Formula & Space group & Case & Method & Remark & Result \\
\hline
rock salt-type GaN:Zn,W (6.25% Zn, 2.08% W, relative to all cations) & - & zero stress, one Ga$_{44}$Zn$_3$WN$_{48}$ special quasirandom structure (SQS) & r2SCAN+rVV10 & not checked against measurements & lattice constant a 4.224 angstrom \\
aqueous cleavage of the Ge-Ge bond of Ge(OGeH3)2(GeH3)-GeH3 (a cluster model of germanium under its native oxide) by F⁻ & - & explicit solvation by 3 extra waters, 1 molar etchant, direct channel, not via an adduct & r2SCAN-D4/SMD//B3LYP-D4 & this method missed its lab check & free energy of the pre-reaction complex with respect to the isolated reactants at 25 °C 31.2 kJ/mol; ΔG$_{rel}$ of the first intermediate vs. separated reactants, bond broken and new group bonded to the center, 25 °C 101.3 kJ/mol; ΔG(separated reactants → Int2) at 25 °C, with the bond cleaved and a new substituent on the central atom 105.2 kJ/mol; Gibbs free energy of TS3 (H transfer) relative to the separated reactants at 25 °C 100.9 kJ/mol; ΔG(separated reactants → product complex) at 25 °C 24.1 kJ/mol \\
a-GaZnO (Ga:Zn = 1:2) & - & Zn atom (bonded to 4 O; 2.40 Å from the defect) at interstitial H (charge +1; as a hydroxyl; nearest metals Zn at 2.3 Å, Zn at 2.4 Å, Ga at 2.5 Å, Zn at 2.8 Å and Zn at 3.0 Å) & LAK on r2SCAN geometries & such values missed their lab check; a learned potential made the glass; the sign means little, as η is near 1 & electric quadrupole interaction constant C_Q(⁶⁷Zn) -14.2 MHz \\
Pt(CH$_3$)$_2$(CO)$_2$(gas) + O$_2$(gas) → Pt(solid) + 4 CO(gas) + 3 H$_2$(gas) & - & - & r2SCAN+rVV10//rev-vdW-DF2 & this method missed its lab check, putting depositions too far uphill & electronic energy of reaction 0.31 eV; Gibbs free energy of reaction at 200 °C and 1 bar partial pressure of each gas -3.41 eV; Gibbs free energy of reaction at 300 °C and 1 bar partial pressure of each gas -4.04 eV; Gibbs free energy of reaction at 400 °C and 1 bar partial pressure of each gas -4.67 eV \\
bilayer of ZrSSe (Se-Zr-S from the bottom) on GaSe midway between AbbA BaC and AbbA CbA stacking & - & atomic planes listed from the bottom, A/B/C for anions, layers strained to share one in-plane unit cell & DFT-LDA & not checked against measurements & relative stacking energy (AbbA BaC set to zero) 3.52 meV per unit cell; van der Waals gap (distance between facing atomic planes) 3.099 angstrom; change in electrostatic potential from the bottom vacuum to the top vacuum -63.6 mV \\
amorphous phase of Si$_4$O$_5$N$_2$ & - & reaction Si-N + HBr → Si-Br + H-N of one molecule with one Si-N bond, for a single 1.75 Å bond selected for its low transition-state energy, attacked Si coordinated by 2 O and 2 N, leaving N by 3 Si at 115° and 129° to that bond & r2SCAN+rVV10 & this method missed its lab check on reaction energies; a learned potential made the glass; the attacked bond doesn't fully break & reaction Gibbs energy at 25 °C and 1 bar partial pressure of each gas 0.38 eV; reaction Gibbs energy at 400 °C and 1 bar partial pressure of each gas 0.97 eV; reaction Gibbs energy at 900 °C and 1 bar partial pressure of each gas 1.74 eV \\
GaN(10$\bar{1}$0) passivated with one NH$_2$ group per top-layer Ga and one H atom per top-layer N & - & reaction N-H* + GaCl3 → N-GaCl2* + HCl (first ligand exchange), in-plane supercell area of 0.99 nm² & RPBE//r2SCAN+rVV10 & not checked against measurements & E(pre-reaction complex) − E(surface) − E(gas-phase reactant) -0.69 eV; E(separated products) − E(separated reactants) -0.14 eV; overall reaction energy at the most favourable site found (isolated reactants → isolated products) -0.10 eV; reaction energy ΔE$_r$ before product desorption, referenced to the separated reactants -1.06 eV; energy required to desorb the gaseous product 0.91 eV \\
ζ-niobium pentoxide & - & interstitial W atom & HSE06 hybrid DFT & a lower state may be missing; an unsure finite-size correction; a charge may not be stable; the guest may have taken a host atom's site; this method missed its lab check on levels & zero-phonon energy for hole capture at a centre of charge +5 2.71 eV; reorganization energy for hole capture by the q = +5 defect 1.30 eV; mean phonon energy of the q → q + 1 hole-capture transition with q = +5 80 meV; HR factor S, lower limit (h⁺ capture, charge state +5) 16.3; classical barrier for nonradiative hole capture in charge state +5 0.39 eV; luminescence band maximum for radiative capture of a hole by the defect with charge +5 1.41 eV \\
IGZO & P2/m & Al-for-Ga substitution complexed with a Zn vacancy, ordered-cation model, N↑ − N↓ equivalent to 1 μB at q = -1 and 0 μB at q = -2 & HSE06 + one-dimensional multiphonon theory & one charge is never the lowest (negative U); the carrier changes its orbital on the way; from an extrapolated curve; near or past the s-wave limit, so it only shows fast capture; such values missed their lab check badly, and real capture can be far faster & direct NMP hole capture cross section, 300 K, charge state -2 4.3e-13 cm²; direct NMP hole capture cross section, 150 K, charge state -2 9.7e-13 cm²; direct NMP hole capture cross section, 450 K, charge state -2 2.5e-13 cm²; C$_p$ (300 K, direct multiphonon capture, defect charge q = -2 before capture) 3.5e-06 cm³/s; local Arrhenius activation energy of the cross-section for capturing a hole at charge -2, near 300 K -0.03 eV \\
Co(CH$_2$CHCH$_2$)(CO)$_3$ adsorbed on the Si-terminated (111) face of CoSi$_2$ after preadsorption of 6.1 CH$_2$CHCH$_2$ species per nm² & - & in-plane cell area 1.49 nm² & rev-vdW-DF2 & the surface itself rearranges & length of the longest Co-C bond within the adsorbed species 2.11 angstrom; d(C–C) in the adsorbate 1.42 angstrom; length of the longest C-O bond within the adsorbed species 1.16 angstrom \\
Ti2N & P42/mnm & Sb migration by the vacancy mechanism, on Ti's site, paired with a vacancy of Ti & RPBE on r2SCAN geometries & not checked against measurements; activation energies built on it missed their lab check & 3D migration barrier 2.57 eV; highest transition-state energy among the impurity hops, referenced to the ground-state impurity–vacancy complex 2.02 eV \\
a-In–Ga–Zn–O with cation ratio In:Ga:Zn = 3:1:1 & - & O atom (bonded to 2 In and 1 Ga; 2.95 Å from the defect) at interstitial H (charge +1; as a hydroxyl; nearest metals Zn at 2.4 Å, Zn at 2.4 Å, In at 2.7 Å, In at 2.9 Å and Ga at 3.0 Å) & LAK on r2SCAN geometries & such values missed their lab check; a learned potential made the glass & ¹⁷O C_Q 3.35 MHz \\
substitutional As at the Zr site 4.3 Å below the Si-terminated ZrSi$_2$(021) surface & - & c < a < b setting & r2SCAN+rVV10 on rescaled rev-vdW-DF2 geometries & the same calculation in rev-vdW-DF2 missed its lab check on pure metals; reference state: metastable, as a structure with a displaced host atom lies lower & E$_{segr}$ from a like site at 4.6 Å depth to this site (negative if exothermic) 0.24 eV \\
a-In–Ga–Zn–O with cation ratio In:Ga:Zn = 2:3:1 & - & O atom (bonded to 2 In and 1 Ga; 3.86 Å from the defect) at an O vacancy holding two H (charge 0; as two H on metals; the missing O was bonded to 1 In and 2 Ga; nearest metals Ga at 1.8 Å, In at 2.2 Å, Ga at 2.4 Å, Ga at 3.4 Å and Ga at 3.8 Å) & r2SCAN meta-GGA & such values missed their lab check; a learned potential made the glass & ¹⁷O C_Q 4.90 MHz; electric field gradient asymmetry parameter 0.51 \\
a Si dangling bond (backed by two Si and one O) near the interface of SiO2 on Si0.75Ge0.25(001) strained to Si & - & 0.7 Å into the Si0.75Ge0.25 from interface 2, total charge 0, reaction: Si• + H2O → Si-OH + H & RPBE & one path at one site in one model; the bonds that change differ from those named; the released atom ends up bonded, not free; only one step of a longer route, starting from an intermediate; not checked against measurements & saddle-point energy relative to the neutral dangling bond and H$_2$O at infinite separation 1.45 eV \\
Mg grain-boundary diffusion in the (10$\bar{1}$1)[1$\bar{2}$10] symmetric tilt GB of HCP Ru & - & - & GGA-PBEsol & the same calculation in r2SCAN missed its lab check & Q ∥ [1$\bar{2}$10] (incl. any defect formation) 3.77 eV; Q ∥ [10$\bar{1}$$\bar{2}$] (incl. any defect formation) 4.44 eV; activation energy in the easiest direction minus the bulk value -1.39 eV; activation enthalpy of s·δ·D$_{gb}$ relative to volume diffusion, lowest-energy direction -1.71 eV \\